First-principles data

Nb5SbO6 (space group I4/mmm, #139) | PBE (remark: doubtful: it includes the strain energy of another functional's geometry) | formation energy referenced to the Pm-3m phases of NbO and SbO 61.1 meV per atom
NbSb2O3 (space group P4/mmm) | MACE-MPA-0 (machine-learned potential) (remark: doubtful: the cell and its end members may not have kept one structure) | formation energy referenced to the Pm-3m phases of NbO and SbO 180.5 meV per atom
NbSb5O6 (space group I4/mmm, #139) | MACE-MPA-0 (machine-learned potential) (remark: doubtful: the cell and its end members may not have kept one structure) | formation energy referenced to the Pm-3m phases of NbO and SbO 28.6 meV per atom